When Li2HgSiSSe3 [#1] (67% unlike-species pairs, P1 ordering) is calculated with PBEsol, the configurational energy relative to the ordered Cm structure containing 67% unlike pairs is -0.716 meV/atom.